{"formula": "α-cristobalite SiO₂ (101) with silanol number α_OH = 4.9 nm⁻² (single silanols)", "case": "C atom (bonded to H, 2 C and Mg; one of 8 alike) of intact adsorbed Mg(EtCp)2, surface coverage 0.61 nm⁻²", "xc": "r2SCAN ΔSCF on r2SCAN+rVV10 geometries", "remark": "not checked against measurements", "core-level C 1s binding-energy shift (relative to C bonded to H, 2 C and Mg in gaseous Mg(EtCp)2, a mean over 8 such atoms) [eV]": -0.98, "initial-state part of the C 1s shift (relative to C bonded to H, 2 C and Mg in gaseous Mg(EtCp)2, a mean over 8 such atoms) [eV]": -0.33, "final-state (screening) part of the C 1s shift (relative to C bonded to H, 2 C and Mg in gaseous Mg(EtCp)2, a mean over 8 such atoms) [eV]": -0.65}
{"formula": "amorphous Al₂O₃ surface at a coverage of 7.2 OH per nm²", "case": "C atom (bonded to 3 H and C) of intact adsorbed BuPO3H2, surface coverage 0.45 nm⁻²", "xc": "PBEsol ΔSCF on r2SCAN+rVV10 geometries", "remark": "not checked against measurements; one small patch, and a learned potential made the glass; the surface is metastable, as it has a lower form", "core-level C 1s binding-energy shift (relative to C bonded to 3 H and C in gaseous BuPO3H2) [eV]": -0.84}
{"formula": "adsorbate-free Ru(0001)", "case": "C atom (bonded to 3 H and N; one of 6 alike) of intact adsorbed ZrCp(NMe2)3, surface coverage 0.99 nm⁻²", "xc": "r2SCAN ΔSCF on r2SCAN+rVV10 geometries", "remark": "not checked against measurements; partly dissociated, with a bond stretched by over 18%", "C 1s BE shift (adsorbate-free surface WF added, ref. C bonded to 3 H and N in ZrCp(NMe2)3 gas) [eV]": -0.05, "initial-state part of the C 1s shift (relative to C bonded to 3 H and N in gaseous ZrCp(NMe2)3, after adding the adsorbate-free surface's work function) [eV]": 2.10, "final-state (screening) part of the C 1s shift (relative to C bonded to 3 H and N in gaseous ZrCp(NMe2)3, after adding the adsorbate-free surface's work function) [eV]": -2.15}
{"formula": "a-HfO₂ with F coverage of 6.7 nm⁻²", "case": "C atom (in CHO2; bonded to H and 2 O) of reacted HCOOH (split into CHO2 (on Hf) and H (on O)), surface coverage 0.84 nm⁻²", "xc": "PBEsol ΔSCF on r2SCAN+rVV10 geometries", "remark": "not checked against measurements; one small patch, and a learned potential made the glass; the surface is metastable, as it has a lower form; other products may be lower; less sure, as electrons probably drifted into a level that the hole pulls down", "ΔE_b(C 1s) relative to the C site with bonds to H and 2 O in an isolated HCOOH molecule [eV]": -1.68}
{"formula": "SiO₂ on the {0001} faces of 4H-SiC", "case": "C atom (bonded to 1 H at 1.08 Å and 3 Si at 1.85 to 1.86 Å; bonded to the added H; 3.9 Å into the 4H-SiC from the interface at the Si face (0001) of 4H-SiC) at a Si vacancy with added 3 H (charge -1; 3.4 Å into the 4H-SiC from the interface at the Si face (0001) of 4H-SiC) in a stack", "xc": "HSE06 ΔSCF", "remark": "atoms' shifts narrowly missed their lab check; one small model of the interface", "C 1s CLS vs. the same atom with the defect absent [eV]": -0.50}